{"compound": "gas-phase dissociation AgCl(PMe3) → AgCl + PMe3", "method": "PBE0-D3(BJ)//ωB97X-D3(BJ)", "remark": "not checked against measurements", "ΔE_diss(0 K) [eV]": 1.93}
{"compound": "single Mo atom on S-deficient freestanding monolayer 1T-ZrS2, with a closest pair of S atoms removed from the top and bottom surfaces", "method": "HSE06+rVV10 on r²SCAN+rVV10 geometries", "remark": "the same calculation in r2SCAN+rVV10 missed its lab check; may not be converged; includes a lasting relaxation of the sheet; the empty opening is metastable", "transition-state energy for penetration relative to the free atom [eV]": -2.53, "transition-state energy for passing through the sheet, relative to an adatom on the pristine sheet [eV]": 0.98}
{"compound": "H2F3⁻-mediated Ge–Si bond scission in the SiGe model cluster Ge(SiH3)(OH)2-SiH3 in water", "system": "3 further explicit waters, etchant at 1 mol/L, direct path with no adduct", "method": "LC-ωPBE-D3(BJ)/SMD//B3LYP-D4", "remark": "this method missed its lab check; ωB97M-V's barriers for Ge and SiGe are far above those from measured etch rates", "effective activation Gibbs energy at 25 °C (maximum rise above the lowest preceding minimum, reactants included) [kJ/mol]": 155.4, "base-10 logarithm of the per-bond Eyring rate in s⁻¹ at 25 °C and an etchant concentration of 1 mol L⁻¹": -14.4}
{"compound": "N_O in amorphous In-Ga-Zn-O (In:Ga:Zn = 2:3:1)", "system": "at an O site originally bonded to Ga at 1.83 Å, In at 2.01 Å, In at 2.33 Å", "method": "HISS", "remark": "a learned potential made the glass; not checked against measurements, and a related check on crystals missed; one site in one model", "energy change on filling the oxygen vacancy from ½N2 (charge 0 before and -1 after, Fermi level at the conduction band edge, negative if favourable) [eV]": 0.39, "energy change on filling the oxygen vacancy from ½N2 (charge +2 before and -1 after, Fermi level at the conduction band edge, negative if favourable) [eV]": -2.08}
{"compound": "gas-phase dissociation InCl2(NEtMe) → InCl2 + NEtMe", "method": "B2GP-PLYP-D3(BJ)//ωB97X-D3(BJ)", "remark": "not checked against measurements", "ΔE_diss(0 K) [eV]": 2.41}
{"compound": "dried amorphous SiO2, with strained, exposed Si and 1.4 free OH per nm²", "system": "Si atom (in C8H11O2Si; bonded to 2 O and C, and to O of the surface) of reacted SiPh(OMe)3 (split into C8H11O2Si (on O) and CH3O (on Si)), coverage 0.69 per nm²", "method": "PBEsol ΔSCF on r²SCAN+rVV10 geometries", "remark": "its lab check passed, but had no case like this; one small patch, and a learned potential made the glass; the surface is metastable, as it has a lower form; other products may be lower", "Si 2p3/2 BE (vs. E_vac of the adsorbate-free surface, one-point calibration to experiment) [eV]": 106.64, "binding energy offset of the silicon 2p3/2 photoemission peak from the substrate's own peak [eV]": -1.93}
{"compound": "ZrO2:Sr (Pca2₁, 9.38% cation-site substitution, 4.69% of O sites vacant for charge balance)", "system": "stress-free, one quasi-random Zr29Sr3O61 cell", "method": "r²SCAN+rVV10", "average low-frequency dielectric constant at constant strain": 27.9, "κ along the long axis a (static, fixed strain)": 23.1, "ε_b at fixed strain (static)": 26.8, "static dielectric constant along the polar c axis at fixed strain": 33.7}
{"compound": "TiN(111) with θ(O) = 1 at the next N sites and θ(H) = 1/3 on top of the O", "system": "reaction O-H* + MoO2Cl2 → O-MoOCl2(OH)*, 0.93 nm² cell", "method": "RPBE//r²SCAN+rVV10", "remark": "not checked against measurements", "reaction energy to the adsorbed products, relative to the separated reactants [eV]": -0.05}
{"compound": "non-crystalline Ga2O3", "system": "O atom (neighbours Ga at 1.78 Å (which has 4 O), Ga at 1.78 Å (4 O); 3.63 Å from the defect) at an O vacancy (charge 0; the missing O was bonded to 3 Ga; nearest metals Ga at 1.3 Å, Ga at 1.7 Å, Ga at 2.4 Å, Ga at 3.3 Å and Ga at 3.7 Å)", "method": "LAK on r²SCAN geometries", "remark": "such values missed their lab check; a learned potential made the glass", "¹⁷O quadrupolar coupling constant C_Q [MHz]": -4.24, "asymmetry η_Q of the quadrupole coupling tensor": 0.84}
{"compound": "oxygen interstitial near the heterointerface of an amorphous HfO2 film on amorphous InGaZn4O7", "system": "7.1 Å into the amorphous InGaZn4O7 from interface 1, bonded to 1 In + 1 O + 1 Zn at charge 0, bonded to 1 Ga + 1 In + 1 Zn at charge -2, Fermi level at the VBM of amorphous InGaZn4O7, against O2 molecules", "method": "r2SCAN meta-GGA", "remark": "one site in one model; the defect moves or rebonds away from this site; not converged with the cell's size; not checked against measurements", "E^f (q = -2) [eV]": 2.15}
{"compound": "an extra Na atom in amorphous SiO2 of ordinary density, built by bond switching", "system": "Fermi level at mid-gap", "method": "r2SCAN meta-GGA", "remark": "not checked against measurements; the glass is a bond-switching model", "lowest-energy charge state [e]": 1}
{"compound": "low-density amorphous structure of InGaZnO4 at 5.24 grams per cubic centimetre", "system": "O atom (bonded to 1 In, 1 Ga and 1 Zn; 2.80 Å from the defect) at an O vacancy holding one H (charge -1; as H on metal; the missing O was bonded to 2 Ga and 2 Zn; nearest metals Ga at 1.8 Å, Zn at 2.5 Å, Ga at 2.9 Å, In at 3.3 Å and Zn at 3.5 Å)", "method": "r2SCAN meta-GGA", "remark": "not checked against measurements; a learned potential made the glass; it may ionize in a larger cell; metals trap two of the electrons, and in HSE06 such forms are almost never as stable as charge +1; includes a lasting rearrangement of the glass; without the cell's charged background, about 0.2 eV higher per unit of positive charge; with the core hole its sign may differ", "initial-state O 1s core-level binding energy shift relative to the O average in the defect-free film [eV]": -0.15, "O 1s binding energy shift in the initial-state approximation, relative to the same atom without the defect [eV]": -0.25}